Q: What does GGA-PBEsol give for N2VZr (P-3m1, no. 164)?
A: The enthalpy of formation is -1.23 eV atom⁻¹.

Q: What does PBE+U give for CuGe2O6V (C2/c, no. 15)?
A: The enthalpy of formation is -1.91 eV atom⁻¹.